crystal & space group & system & theory & remark & result \\
\hline
an extra Al atom in organosilicate glass (SiCOH) with CH2 as a quarter of its bridges & - & charge +1, mean over cells & r2SCAN meta-GGA & the glass is a bond-switching model; an electronic state is unsure & Bader charge of Al (at the transition state of migration) 1.78 e; net spin moment (at the transition state of migration) 0 μB; distance from Al to its nearest atom (at the transition state of migration) 1.58 Å; strain energy of the glass (at the transition state of migration) 4.13 eV \\
wurtzite GaN doped with 33.3% In on the cation sites & - & stress-free, one quasi-random Ga32In16N48 cell, uniform polarization reversal through the layered hexagonal structure & r²SCAN+rVV10 & not checked against measurements & switching barrier 419.7 meV per formula unit; energy of the reversed state relative to the start, with the dopants left in place 0.2 meV per formula unit; spontaneous polarization (half the charge switched along c) 124.0 μC/cm² \\
NiSi2 & Fm-3m & free-standing 1.26 nm thick (100) film, 9 atomic layers, both faces Si-terminated & PBEsol on rescaled r²SCAN geometries & - & density of states at the Fermi level 0.366 states/(eV atom) \\
SiH adsorbed on Si-terminated ZrSi2(021) (axes c < a < b) & - & - & optB88-vdW//rev-vdW-DF2 & the same calculation in rev-vdW-DF2 missed its lab check & formation energy (against SiH4(g) and H2(g)) -0.65 eV \\